Computed values

formula; symmetry; case; functional; remark; result
ferroelectric orthorhombic HfO2; -; Lu on the Hf site, total magnetic moment 2 μB for q = +1 and 1 μB for q = 0; HISS; "the same atoms are lower as another defect; the carrier changes its orbital on the way; from an extrapolated curve; such barriers missed their lab check, and real ones can be far lower"; height of the crossing point above the initial-state minimum in the configuration coordinate diagram, hole capture at q = 0 0.04 eV
Si; -; Na interstitial adjacent to a Pt substitutional, total magnetic moment 1 μB for q = 0 and 0 μB for q = -1; DD-r2SCAN; "the spin is unsure; from an extrapolated curve; such barriers missed their lab check, and real ones can be far lower"; height of the crossing point above the initial-state minimum in the configuration coordinate diagram, hole capture at q = -1 1.06 eV
alpha-quartz O2Si; No. 154; Fe on the Si site, net spin moment: 4 μB for charge 0, 5 μB for charge -1, metastable defect configuration for charge -1; r2SCAN; "from an extrapolated curve; such barriers missed their lab check, and real ones can be far lower"; height of the crossing point above the initial-state minimum in the configuration coordinate diagram, hole capture at q = -1 0.29 eV
GaN; -; K on the Ga site, total magnetic moment 0 μB for q = +2 and 1 μB for q = +1; HSE06; "the spin is unsure; may be a broken-symmetry spin state; such barriers missed their lab check, and real ones can be far lower"; "height of the crossing point above the initial-state minimum in the configuration coordinate diagram, hole capture at q = +1 0.05 eV; Marcus barrier for valence-band hole capture by the +1 charge state 0.04 eV"
GaInO4Zn; No. 10; Se on the O site, cation-ordered model, O sublattice site surrounded by 2 Ga + 2 Zn at 2.03 Å on average, spin moment 1 μB at charge +1 and 0 μB at charge 0, higher-energy local minimum at charge 0; r2SCAN; "one charge is never the lowest (negative U); such barriers missed their lab check, and real ones can be far lower"; "classical electron capture barrier at charge +1 from the configuration coordinate diagram 0.15 eV; nonradiative electron capture barrier in the Marcus approximation, charge state +1 before capture 0.20 eV; height of the crossing point above the initial-state minimum in the configuration coordinate diagram, hole capture at q = 0 0.00 eV; Marcus barrier for valence-band hole capture by the 0 charge state 0.00 eV"
β-N4Si3; No. 176; Si vacancy, total magnetic moment 1 μB for q = -1 and 0 μB for q = -2; HISS; such barriers missed their lab check, and real ones can be far lower; "classical electron capture barrier at charge -1 from the configuration coordinate diagram 2.49 eV; Marcus barrier for valence-band hole capture by the -2 charge state 0.33 eV"
monoclinic ZrO2; P21/c; Si on Zr's site, net spin 1 μB at charge -1 and 0 μB at charge -2; HSE06; such barriers missed their lab check, and real ones can be far lower; "classical electron capture barrier at charge -1 from the configuration coordinate diagram 0.08 eV; nonradiative electron capture barrier in the Marcus approximation, charge state -1 before capture 0.09 eV"
beta-Ga2O3; -; Ga vacancy, at the Ga site with 4 O neighbors (average distance 1.84 Å), spin moment 2 μB in the -1 charge state and 1 μB in the -2 charge state, with the -1 charge state in a metastable structure; HISS; "one charge is never the lowest (negative U); the host also self-traps holes; from an extrapolated curve; such barriers missed their lab check, and real ones can be far lower"; height of the crossing point above the initial-state minimum in the configuration coordinate diagram, hole capture at q = -2 0.11 eV